Calculated properties

Formula  Symmetry  Case  Functional  Remark  Result  experimental value
Li<sub>3</sub>PAs<sub>2</sub>Cl<sub>2</sub>  #42  at p = 3 GPa  PET-MAD-S 1.6 (machine-learned potential)  -  volume 18.3 Å³ per atom  -
Cs<sub>2</sub>PbZnBr<sub>6</sub>  #123  -  r2SCAN  -  volume 36.2 Å³ per atom  -
Bi<sub>5</sub>AsSe<sub>3</sub>Te<sub>3</sub>  #156  (0001) plane strained biaxially by +3%  GFN1-xTB (tight binding)  -  volume 27.9 Å³ per atom  -
Hg<sub>2</sub>Nb<sub>2</sub>O<sub>7</sub> pyrochlore  -  (001) plane strained biaxially by +1%  PBEsol  -  volume 13.1 Å³ per atom  -
BaTaNb<sub>2</sub>O<sub>6</sub>  #8  -  BLYP  doubtful: it includes the strain energy of another functional's geometry  formation energy -2.39 eV per atom  -
GeMnAlO<sub>4</sub>  #62  -  r2SCAN  -  net magnetic moment 0.00 μB per atom  -
V<sub>2</sub>Mo<sub>2</sub>O<sub>11</sub>  #166  -1.5% strain along the [0001] axis, no transverse cell relaxation  LDA  -  computed smallest direct gap 0.629 eV  -
Hf<sub>7</sub>NbC<sub>4</sub>  #160  -  PBEsol  doubtful: it includes the strain energy of another functional's geometry  formation energy -0.70 eV per atom  -
kappa-aluminium oxide  -  (001) plane strained biaxially by +2%  PET-OMat-S+D3(BJ) (machine-learned potential)  -  energy relative to the unstrained cell 9.983 meV/atom; mean in-plane stress, positive in tension 8.509 GPa  -
Sn2Ta4C3Ge3  P3m1  -  PBEsol  doubtful: it includes the strain energy of another functional's geometry  formation energy 0.50 eV per atom  -
rock-salt AgCl  Fm-3m  -0.5% biaxial strain in the (001) plane  PBEsol  -  mean electron effective mass 0.25 electron masses  unstrained AgCl (Fm-3m): electron mass = 0.43 m_e (polaron)
Sc<sub>2</sub>AlN<sub>3</sub>  #12  -3% [100] uniaxial strain  PET-MAD-S 1.6+D3(BJ) (machine-learned potential)  -  volume 10.0 Å³ per atom  -